First-principles data

compound & space group & system & functional & result \\
\hline
BaCaZnTe3 & Cmcm & - & DFT (LDA) & volume 30.2 Å³ per atom \\
PbSiS4 & #82 & same cell size and shape as GeSiS4 & GLLB-SC & calculated smallest direct gap 1.836 eV \\
TiSe & P63/mmc & +1% uniaxial strain along [0001] & hybrid DFT (HSE06) & density of states within about 0.2 eV of the Fermi level 0.336 states/eV per atom; mean Fermi velocity 3.146 10⁵ m/s; energy relative to the unstrained cell 1.047 meV/atom; uniaxial stress, positive in tension 2.255 GPa \\
La2SrSe3 & #164 & - & DFT (PBEsol) & formation energy -2.03 eV per atom \\